Calculated properties

According to rev-vdW-DF2, the band of the bend of OH bonded to Si (mixed with the rock of CH3 bonded to C; antisymmetric N-C stretch of CH2 bonded to C and N; the higher in wavenumber of 2 such; one mode per cell) at the reacting site after the step O-SiMe3* + SiH2(NEt2)2 → O-SiH2(NEt2)* + SiMe3(NEt2) (earlier: SiMe3(NMe2) binds at O-H and loses NMe2 as HNMe2) on (101) surface of α-cristobalite SiO₂ with 4.9 Q³ silanols/nm² (1.6 nm² cell) (remark: not checked against measurements; the product may have lower forms) has an infrared intensity (per cell, field normal to the surface) of 1.3 km/mol.